Simulation summary

At the r2SCAN molecular dynamics level, the recoil ejection of Ti from the surface of initially clean TiN(100) with 2.8/nm² of its N exchanged for O (kick along the outward normal to the Ti atom, which has 3 Ti-N and 2 Ti-O bonds to the surface and lies 0.22 Å below the highest atom, 0.71 nm² cell at 0 K, one trajectory after a recoil of 8.224 eV) shows a maximum force opposing ejection of the Ti atom of 3.53 eV/Å, a Ti rise at F_max of 1.32 Å, a polar ejection angle θ as the Ti clears the surface of 26 degrees, a lateral kinetic energy of the Ti atom as it clears the surface of 0.14 eV, a substrate kinetic energy as the titanium atom escapes from the surface of 0.56 eV and a maximum atomic displacement in the slab as the Ti atom clears the surface of 0.24 Å.